Simulation summary

r2SCAN+rVV10 gives rhombohedral Bi(0001) on top of cubic CaF2(111) a shortest interatomic distance across the interface of 3.20 Å and an interfacial dipole of 0.157 eV.

r2SCAN+rVV10 gives α-Al(100) on top of cubic ZnGa2O4(110) a shortest interatomic distance across the interface of 1.80 Å and an interfacial dipole of 0.0840 eV.

r2SCAN+rVV10 predicts that α-Al(110) on top of trigonal CaCd2P2(10-11), fit 3 has a shortest interatomic distance across the interface of 2.47 Å and an interfacial dipole of 0.950 eV.

r2SCAN+rVV10 gives P63/mmc Lu(0001) on C2/c ZrMo2O8(11-1) a shortest interatomic distance across the interface of 2.06 Å.

r2SCAN+rVV10 predicts that Im-3m Na(110) on F-43m SiC(110) has a shortest interatomic distance across the interface of 2.43 Å and an interfacial dipole of -1.86 eV.

r2SCAN+rVV10 predicts that fcc Cu(111) on top of rhombohedral IrF3(0001) has a shortest interatomic distance across the interface of 2.01 Å.

r2SCAN+rVV10 predicts that tetragonal FePt(101) on top of trigonal SiO2(10-10) has a shortest interatomic distance across the interface of 1.84 Å.

r2SCAN+rVV10 predicts that I4/mmm TiH2(101) on F-43m BAs(110) has a shortest interatomic distance across the interface of 1.22 Å and an interfacial dipole of -0.638 eV.